{"formula": "amorphous HfO2 with 6.7 OH per nm²", "case": "reaction C4H9S* → C4H8 + S* + H* at a full inhibitor layer of butanethiol (bound by BuSH + OH* → C4H9S* + H2O; 3.3 per nm²), 1.19 nm² cell", "xc": "HSE06-D3(BJ)//r2SCAN+rVV10", "remark": "r2SCAN+rVV10 missed its lab check on layers' densities and losses; one patch of a glass that a learned potential made", "activation energy [eV]": 2.27, "heat of reaction at the DFT energy level (ΔE), to adsorbed products [eV]": 1.11, "reaction energy with products at infinite separation [eV]": 1.93, "desorption energy E_des of the gas-phase product [eV]": 0.82}